{"compound": "dissociation step *CHCO → *CH + *CO on the (111) facet of Pt", "method": "optB88-vdW//rev-vdW-DF2", "remark": "not checked against measurements", "reaction energy for separately adsorbed reactants and products [eV]": -0.95}
{"compound": "MoNCl* → MoN* + Cl* on the Mo/N-terminated β-Mo₂N(001) surface", "method": "RPBE//rev-vdW-DF2", "remark": "this method puts whole depositions too far uphill", "reaction energy for separately adsorbed reactants and products [eV]": 0.86}
{"compound": "the reaction CCH2CH2CHCCH2CHC* → CCH2CH2CCCH2CHC* + H* on Ir(211)", "method": "optB88-vdW//rev-vdW-DF2", "remark": "not checked against measurements", "reaction energy for separately adsorbed reactants and products [eV]": -0.57}
{"compound": "the reaction NiHCl* + H* → NiCl* + H2* on Al/Ni-terminated NiAl(110)", "method": "optB88-vdW//rev-vdW-DF2", "remark": "this method puts whole depositions too far uphill", "reaction energy for separately adsorbed reactants and products [eV]": 0.57}
{"compound": "amorphous silicon oxycarbide with 9% C and no H (modelled as Si42C10O64)", "system": "reaction Si-C + NH3 → Si-NH2 + H-C of one molecule with one Si-C bond, at one 1.89 Å bond picked as typical, with the attacked Si bonded to 3 O and 1 C, and the leaving C to 4 Si at angles of 107°, 114° and 117° to the bond", "method": "rev-vdW-DF2 on r2SCAN+rVV10 geometries", "remark": "the same calculation in r2SCAN+rVV10 missed its lab check on reaction energies; the glass is a bond-switching model", "ΔEr with respect to the isolated gas molecule and the empty glass host (exothermic if < 0) [eV]": 1.77}
{"compound": "dissociation of adsorbed AlFI₃ into AlI₃* and F* on Al-terminated Al₃Ta(110)", "method": "RPBE//rev-vdW-DF2", "remark": "this method puts whole depositions too far uphill; an adsorbate has partly split", "reaction energy for separately adsorbed reactants and products [eV]": -0.51}
{"compound": "surface reaction Co(TMEDA)Cl₂(ads) + Al(CH₃)₂(ads) → Co(TMEDA)Cl(ads) + Al(CH₃)₂Cl(ads) on CoAl(110) with Al/Co termination", "system": "tmeda: tetramethylethylenediamine", "method": "RPBE//rev-vdW-DF2", "remark": "this method puts whole depositions too far uphill; may include the slab's own magnetism", "reaction energy for separately adsorbed reactants and products [eV]": -0.66}
{"compound": "SiHN(CH₃)₂* dissociation to N(CH₃)₂* and SiH* on the Si termination of ZrSi₂(021) (c < a < b setting)", "method": "optB88-vdW//rev-vdW-DF2", "remark": "not checked against measurements", "reaction energy for separately adsorbed reactants and products [eV]": -0.79}
{"compound": "amorphous SiO2 with 4.1 OH per nm²", "system": "reaction [C4H9O3P]H* + HfCl4 → [C4H9O3P]HfCl3* + HCl at a full inhibitor layer of butylphosphonic acid (bound by BuPO3H2 + OH* → PC4H10O3* + H2O; 3.4 per nm²), 1.45 nm² cell", "method": "optB88-vdW//r2SCAN+rVV10", "remark": "not checked against measurements; a chelated product may be lower; one patch of a glass that a learned potential made; the separated products may be too high; the slab has a lower form", "reaction energy from the separated reactants to the separated products [eV]": -0.89}
{"compound": "reaction Ta((CH3)3CN)* → TaN* + CH3C(CH3)CH3* on N-terminated ε-TaN(10-11)", "method": "RPBE//rev-vdW-DF2", "remark": "this method puts whole depositions too far uphill", "reaction energy for separately adsorbed reactants and products [eV]": -0.64}
{"compound": "surface reaction HF(ads) → F(ads) + H(ads) on Co(0001)", "method": "r2SCAN+rVV10//rev-vdW-DF2", "remark": "not checked against measurements", "reaction energy for separately adsorbed reactants and products [eV]": -1.33}
{"compound": "amorphous Si3N4 with 4.3 NH2 and 4.3 NH per nm²", "system": "reaction N-H* + Ru(cymene)(chd) → N-Ru(cymene)(chd·H)* (Ru(cymene)(chd) = (1,3-cyclohexadiene)(p-cymene)ruthenium), 1.16 nm² cell", "method": "ωB97M-V//r2SCAN+rVV10", "remark": "not checked against measurements; its edge-sharing tetrahedra may be unusually reactive; one patch of a glass that a learned potential made; the slab has a lower form", "ΔE, separated reactants → adsorbed products [eV]": -0.03}
{"compound": "TaCl* + * → Ta* + Cl* on Si-terminated TaSi₂(10-12), with * a surface site", "method": "r2SCAN+rVV10//rev-vdW-DF2", "remark": "this method puts whole depositions too far uphill", "reaction energy for separately adsorbed reactants and products [eV]": 1.31}
{"compound": "clean copper (111) surface", "system": "reaction HfCl4 → HfCl3* + Cl* at a full inhibitor layer of methanesulfonic acid (bound by MeSO3H → CH3SO3* + ½ H2; 5.4 per nm²), slab cell with a surface area of 1.48 nm²", "method": "optB88-vdW//r2SCAN+rVV10", "remark": "not checked against measurements; the inhibitors move aside, over an unknown barrier; the reference layer relaxed to a lower form", "ΔE, separated reactants → adsorbed products [eV]": -2.06}
{"compound": "hydrogen-covered silicon (001)-2×1 surface containing nonrebonded SB steps", "system": "reaction H* + H* → H2(g) (recombinative desorption) at two neighbouring atoms of a step's edge (Si-H and Ge-H), lateral cell area of 4.73 nm²", "method": "HSE06-D3(BJ)//r2SCAN+rVV10", "remark": "not checked against measurements; a state with two lone dangling bonds may have a lower, spin-polarized form", "pre-desorption reaction energy (to adsorbed products) [eV]": 2.16}
{"compound": "dissociation of adsorbed SiH₂ into SiH* and H* on Si-terminated CoSi₂(111)", "method": "rev-vdW-DF2", "remark": "not checked against measurements", "reaction energy for separately adsorbed reactants and products [eV]": -0.26}
{"compound": "reaction of adsorbed MoBr with adsorbed H to give adsorbed Mo and adsorbed HBr on the (110) surface of molybdenum", "method": "RPBE//rev-vdW-DF2", "remark": "this method puts whole depositions too far uphill", "reaction energy for separately adsorbed reactants and products [eV]": 2.26}
{"compound": "stepped Si(001)-(2×1) with nonrebonded SB steps, H-terminated except at the reaction site", "system": "reaction Si2H5* + H* → SiH2* + SiH4(g) (elimination from an adsorbed fragment; the group's SiH3 leaves with the other site's H) at two neighbouring atoms of a step's edge (Si-Si2H5 and Si-H), lateral cell area of 4.73 nm²", "method": "RPBE//r2SCAN+rVV10", "remark": "not checked against measurements", "reaction energy to the separated products [eV]": 0.70, "pre-desorption reaction energy (to adsorbed products) [eV]": 2.31}
{"compound": "HCOOH* → COOH* + H* on Rh(111) precovered with 6.0 Cl/nm²", "system": "lateral cell area: 1.01 nm²", "method": "r2SCAN+rVV10//rev-vdW-DF2", "remark": "not checked against measurements; the slab's lower magnetic state isn't used", "reaction energy for separately adsorbed reactants and products [eV]": -0.35}
{"compound": "SiH₂N(CH₃)₂(ads) → SiHN(CH₃)₂(ads) + H(ads) on Si-terminated RhSi(011) (MnP type, axes b < a < c)", "method": "RPBE//rev-vdW-DF2", "remark": "not checked against measurements", "reaction energy for separately adsorbed reactants and products [eV]": 0.02}
{"compound": "SiF₂CH₃* → CH₃* + SiF₂* on Si-terminated PtSi(011) (b < a < c)", "method": "RPBE//rev-vdW-DF2", "remark": "not checked against measurements", "reaction energy for separately adsorbed reactants and products [eV]": -0.13}
{"compound": "the reaction CH2NCH* → CH2N* + CH* on Si-terminated tetragonal WSi2(112)", "method": "r2SCAN+rVV10//rev-vdW-DF2", "remark": "not checked against measurements; the surface itself rearranges", "reaction energy for separately adsorbed reactants and products [eV]": -0.75}
{"compound": "the reaction CH2NH2* → CH2* + NH2* on Si-terminated NiSi2(111)", "method": "optB88-vdW//rev-vdW-DF2", "remark": "not checked against measurements", "reaction energy for separately adsorbed reactants and products [eV]": -0.29}
{"compound": "adsorbate-free Si(001)-(2×1) with one Sn atom immediately below the reaction site", "system": "reaction PH3(g) → PH2* + H* (dissociative adsorption) at the two atoms of one dimer (bare Si and bare Si), lateral cell area of 2.36 nm²", "method": "rev-vdW-DF2//r2SCAN+rVV10", "remark": "not checked against measurements", "reaction energy relative to the separated reactants [eV]": -2.09}